Calculated properties

| Compound | Case | Functional | Remark | e²qQ/h (⁹¹Zr) [MHz] | Integrated spin magnetization in the atom's Voronoi volume [electrons] |
|---|---|---|---|---|---|
| monoclinic ZrO₂ | As_{Zr}, charge 0, spin 1/2, about C1 symmetry, nucleus: Zr with 7 O at 2.04 to 2.27 Å, 3.68 Å from the atom with the most spin | r2SCAN on HSE06 geometries | this charge is never the stable one | 24.2 | 0.008 |